Calculated properties

## the reaction Mo((CH3)3CN)(N(CH3)2)2* → Mo(N(CH3)2)2* + (CH3)3CN* on Mo(111)
harmonic transition-state theory on optB88-vdW//rev-vdW-DF2 results
remark: the same calculation in rev-vdW-DF2 missed its lab check on barriers
log10 of the forward rate constant in s⁻¹ (200 °C): 9.3
log10 of the forward rate constant in s⁻¹ (300 °C): 9.9
log10 of the forward rate constant in s⁻¹ (400 °C): 10.4

## a-Al2O3 with an OH site density of 7.2 sites/nm², reaction Mo(cht)(CO)3 → Mo(cht)(CO)2* + CO (Mo(cht)(CO)3 = tricarbonyl(cycloheptatriene)molybdenum) at a full inhibitor layer of (dimethylamino)trimethylsilane (bound by SiMe3(NMe2) + H* → SiC3H9* + C2H7N; 2.7 per nm²), less one molecule per cell,, slab cell with a surface area of 1.11 nm²
r2SCAN+rVV10 results
remark: an unconfirmed saddle; one patch of a glass that a learned potential made; the slab has a lower form
Bader charge of the reacting O atom at the transition state: -1.35 e
Bader charge of the reacting Mo atom at the transition state: 1.47 e
Bader charge of the reacting C atom at the transition state: 1.13 e

## NiAl (Pm-3m), N trapped at a vacancy of Ni, N next to 1 Ni and 4 Al, including the vacancy's formation, N taken from N2 gas, removed Ni referred to the pure element
r2SCAN results
remark: not checked against measurements
solution energy (without zero-point energy): 1.58 eV
solution energy (with zero-point energy): 1.60 eV

## strained Si(001)-2x1:H (−3.0% in-plane, negative for compression), reaction BH3(g) + H* → BH2* + H2(g) (exchange with a surface group; the two bonds swap partners) at a surface Si atom, lateral cell area of 2.22 nm²
RPBE//r2SCAN+rVV10 results
remark: not checked against measurements; other bonds change too
reaction energy (from the separated reactants to the separated products): 0.04 eV

## non-crystalline In-Zn oxide of metal composition In:Zn = 1:3, O atom (bonded to 4 Zn; 2.38 Å from the defect) at interstitial H (charge +1; as a hydroxyl; nearest metals Zn at 2.2 Å, Zn at 2.3 Å, In at 2.7 Å, In at 2.8 Å and Zn at 2.9 Å)
LAK on r2SCAN geometries results
remark: such values missed their lab check; a learned potential made the glass
quadrupole coupling C_Q of ¹⁷O: 1.94 MHz

## amorphous InGaZnO4, O atom (bonded to 2 In and 1 Zn; 2.50 Å from the defect) at interstitial H (charge +1; as a hydroxyl; nearest metals Zn at 2.5 Å, Ga at 2.5 Å, In at 2.6 Å, In at 3.4 Å and In at 3.4 Å)
r2SCAN results
remark: not checked against measurements; a learned potential made the glass; without the cell's charged background, about 0.2 eV higher per unit of positive charge; with the core hole its sign may differ
initial-state O 1s binding-energy shift (relative to its element's mean in the defect-free film): -0.43 eV
initial-state O 1s binding-energy shift (relative to the same atom without the defect): 0.19 eV

## tetragonal (P42/nmc) phase of HfO2 doped with Gd on 6.25% of cation sites, with 1.56% of the O sites vacant for charge compensation, Hf30Gd2O63 SQS supercell, one configuration, matched to the polar phase's (001) plane at -2% biaxial strain, own lowest-energy orientation
r2SCAN+rVV10 results
effective coordination number of Gd: 7.8
mean bond length of Gd: 2.329 Å
effective coordination number of Hf: 6.8
mean bond length of Hf: 2.131 Å
effective coordination number of O: 3.5
mean bond length of O: 2.142 Å

## gas-phase dissociative ionization e⁻ + CoMe(CO) → Co(CO)⁺ + CH3 + 2 e⁻
CCSD(T)//ωB97X-D3(BJ) results
remark: not checked against measurements
thermochemical threshold energy at 0 K: 9.75 eV

## amorphous 1:3:6 indium-gallium-zinc oxide, O atom (bonded to 1 In, 1 Ga and 2 Zn at 1.87 to 2.22 Å), pristine structure from quench run 4
HSE06 on r2SCAN geometries results
remark: such values missed their lab check; a learned potential made the glass
quadrupole coupling C_Q of ¹⁷O: 2.17 MHz

## non-crystalline In-Ga oxide of metal composition In:Ga = 1:5, Ga atom (bonded to 5 O at 1.85 to 2.27 Å), pristine structure from quench run 1
r2SCAN results
remark: such values missed their lab check; a learned potential made the glass
quadrupole coupling C_Q of ⁷¹Ga: 13.7 MHz
field-gradient asymmetry η: 0.54

## CH3N(CH)CH2CH(CH3)O_ads on nickel (111)
rev-vdW-DF2 results
shortest bond from adsorbate C to surface Ni: 1.95 Å
shortest bond from adsorbate H to surface Ni: 1.67 Å
shortest bond from adsorbate O to surface Ni: 1.95 Å
C-H bond length within the adsorbate: 1.18 Å
longest C-N bond length within the adsorbate: 1.46 Å
longest C-C bond length within the adsorbate: 1.54 Å

## B at the Ru(0001)/O-terminated α-quartz SiO2(0001) coincidence interface, one solute per 0.82 nm² of interface, lattice-matched at 13:4 surface cells with a 13.9° twist, mismatch strain of -0.9% and -0.9% taken up by SiO2
PBEsol results
remark: not checked against measurements; an idealized interface, with no sites tried inside the SiO2
segregation energy from an interstitial site in bulk Ru (negative if bound) (most stable site): -2.77 eV